Crystal & System & Functional & Remark & Eth (thermochemical, 0 K) [eV] \\
\hline
gas-phase dissociative ionization e⁻ + Ti(NCO)(OMe)3 → Ti(OMe)3⁺ + NCO + 2 e⁻ & - & r2SCAN-D4//ωB97X-D3(BJ) & not checked against measurements & 10.92 \\
YBr⁺ formation from gas-phase YOBr (e⁻ + YOBr → YBr⁺ + O + 2e⁻) & - & r2SCAN-D4//ωB97X-D3(BJ) & not checked against measurements & 13.36 \\
the gas-phase dissociative ionization e⁻ + Y(SH)2 → Y(SH)⁺ + SH + 2 e⁻ & - & r2SCAN-D4//ωB97X-D3(BJ) & not checked against measurements & 9.85 \\
gas-phase electron-impact dissociative ionization Cu(allyl) + e⁻ → Cu⁺ + allyl + 2e⁻ & - & r2SCAN-D4//ωB97X-D3(BJ) & not checked against measurements & 10.07 \\
breakup of a free Ga(OSiH3) molecule into atomic gallium and SiH3O⁻ on electron capture & - & PBE0-D3(BJ)//ωB97X-D3(BJ) & not checked against measurements & 1.81 \\
the gas-phase dissociative ionization e⁻ + iPrNH2 → iPr⁺ + NH2 + 2 e⁻ & parent molecule: isopropylamine & r2SCAN-D4//ωB97X-D3(BJ) & - & 10.64 \\
gas-phase dissociative ionization e⁻ + Hmmp → mmp + H⁺ + 2 e⁻ & parent molecule: 1-methoxy-2-methyl-2-propanol, mmp: 1-methoxy-2-methyl-2-propoxyl radical & PBE0-D3(BJ)//ωB97X-D3(BJ) & - & 17.95 \\
the gas-phase ion-pair formation e⁻ + PH2(SiMe3) → PH2⁻ + SiMe3⁺ + e⁻ & - & PBE0-D3(BJ)//ωB97X-D3(BJ) & not checked against measurements & 8.23 \\
fragmentation of a free ZrBr molecule into atomic zirconium and the Br⁻ anion upon electron capture & - & B2GP-PLYP-D3(BJ)//ωB97X-D3(BJ) & not checked against measurements; a ground state's spin is unsure; an atom's spin-orbit lowering may be too small & 0.79 \\
the gas-phase dissociative ionization e⁻ + BMe2Br → BMe2⁺ + Br + 2 e⁻ & - & ωB97M-V//ωB97X-D3(BJ) & not checked against measurements & 10.42 \\
the gas-phase dissociative ionization e⁻ + GaF2Cl → GaFCl + F⁺ + 2 e⁻ & - & PBE0-D3(BJ)//ωB97X-D3(BJ) & not checked against measurements & 22.41 \\
process CHClBr2(g) + e⁻ → CHBr2(g) + Cl⁺(g) + 2e⁻ & - & ωB97M-V//ωB97X-D3(BJ) & - & 16.20 \\
gas-phase dissociative electron attachment e⁻ + Hf(NMe2)3(OEt) → Hf(NMe2)3⁻ + OEt & - & B2GP-PLYP-D3(BJ)//ωB97X-D3(BJ) & not checked against measurements; a structure keeps a stray imaginary mode & 5.15 \\
WF4⁺ formation from gas-phase WF5 (e⁻ + WF5 → WF4⁺ + F + 2e⁻) & - & ωB97M-V//ωB97X-D3(BJ) & not checked against measurements & 13.65 \\
dissociative electron capture by HfF2(NH2) in the gas phase giving HfF2 + NH2⁻ & - & CCSD(T)//ωB97X-D3(BJ) & not checked against measurements; the spin-orbit correction may lower a closed shell slightly too much & 3.52 \\
the gas-phase dissociative electron attachment e⁻ + RhH(PF3) → Rh(PF3) + H⁻ & - & ωB97M-V//ωB97X-D3(BJ) & not checked against measurements & 1.87 \\
gas-phase ion-pair formation e⁻ + MoO2(Me-amd)2 → MoO(Me-amd)2⁺ + O⁻ + e⁻ & Me-amd: N,N'-dimethylacetamidinato & ωB97M-V//ωB97X-D3(BJ) & not checked against measurements & 9.08 \\
gas-phase dissociative electron attachment e⁻ + RuCp(allyl)(CO) → RuCp(allyl)⁻ + CO & - & ωB97M-V//ωB97X-D3(BJ) & not checked against measurements; far from the other functionals & 1.28 \\
gas-phase dissociative electron attachment e⁻ + B(allyl)Me2 → B(allyl)Me + CH3⁻ & - & ωB97M-V//ωB97X-D3(BJ) & not checked against measurements & 3.60 \\
GeH(OH2)⁺ formation from gas-phase GeH2(OH2) (e⁻ + GeH2(OH2) → GeH(OH2)⁺ + H + 2e⁻) & - & ωB97M-V//ωB97X-D3(BJ) & not checked against measurements & 9.35 \\
reaction ZrOBr(g) + e⁻ → ZrBr⁻(g) + O(g) & - & r2SCAN-D4//ωB97X-D3(BJ) & not checked against measurements & 6.89 \\
gas-phase dissociative ionization e⁻ + AlBr3(thf) → AlBr3⁺ + THF + 2 e⁻ & thf: tetrahydrofuran & ωB97M-V//ωB97X-D3(BJ) & not checked against measurements & 12.01 \\
gas-phase dissociative electron attachment e⁻ + Sn(OH)(acac) → Sn(acac) + OH⁻ & acac: acetylacetonato & PBE0-D3(BJ)//ωB97X-D3(BJ) & not checked against measurements & 2.35 \\
the gas-phase dissociative ionization e⁻ + HfCl2(OtBu) → HfCl2⁺ + OtBu + 2 e⁻ & - & PBE0-D3(BJ)//ωB97X-D3(BJ) & not checked against measurements & 12.75 \\
the gas-phase dissociative ionization e⁻ + CuH2 → CuH + H⁺ + 2 e⁻ & - & ωB97M-V//ωB97X-D3(BJ) & not checked against measurements & 14.76 \\
the gas-phase dissociative electron attachment e⁻ + GeMe(vinyl) → GeMe + C2H3⁻ & - & PBE0-D3(BJ)//ωB97X-D3(BJ) & not checked against measurements & 2.60 \\
reaction GaH(AsH3)(g) + e⁻ → Ga(AsH3)⁻(g) + H(g) & - & ωB97M-V//ωB97X-D3(BJ) & not checked against measurements & 2.55 \\
the gas-phase ion-pair formation e⁻ + Ni(CO)(PMe3) → Ni(CO)⁻ + PMe3⁺ + e⁻ & - & PBE0-D3(BJ)//ωB97X-D3(BJ) & not checked against measurements & 8.93 \\
gas-phase dissociative ionization e⁻ + CuCp(C2Me2) → Cu(C2Me2)⁺ + Cp + 2 e⁻ & C2Me2: 2-butyne & r2SCAN-D4//ωB97X-D3(BJ) & not checked against measurements & 9.51 \\
the gas-phase dissociative ionization e⁻ + WCl2Br → WCl2⁺ + Br + 2 e⁻ & - & CCSD(T)//ωB97X-D3(BJ) & not checked against measurements & 11.73 \\
gas-phase dissociative ionization e⁻ + OiPr → Me2CO + H⁺ + 2 e⁻ & parent molecule: isopropoxyl radical & r2SCAN-D4//ωB97X-D3(BJ) & not checked against measurements & 14.19 \\
the gas-phase ion-pair formation e⁻ + SiMe(vinyl) → SiMe⁺ + C2H3⁻ + e⁻ & - & r2SCAN-D4//ωB97X-D3(BJ) & not checked against measurements & 10.10 \\